Calculated properties

| crystal | theory | remark | log10 of the reverse rate coefficient in s⁻¹ per surface site at 300 °C, for unit coverages of the reacting species |
|---|---|---|---|
| elementary step *MoO((CH3)3CN) → *MoO + *(CH3)3CN on the (110) surface of molybdenum | harmonic transition-state theory on r2SCAN+rVV10//rev-vdW-DF2 | the same calculation in rev-vdW-DF2 missed its lab check on barriers; no saddle, and the path may rise further | 10.5 |